Computed values

subsurface interstitial H under the Si-terminated C49-TiSi2(021) surface, axes a < c < b, the most weakly bound atom of an adsorbed layer of 9.8 H atoms/nm² (8 per cell), with the others left on the surface, most stable site up to 2.37 Å deep
functional: BEEF-vdW on rescaled rev-vdW-DF2 geometries
remark: the same calculation in rev-vdW-DF2 missed its lab check on pure metals; the real surface would probably be partly covered by its own adatoms; metastable, as a structure with another adatom moved lies lower
E_rel with respect to H_ads: 1.14 eV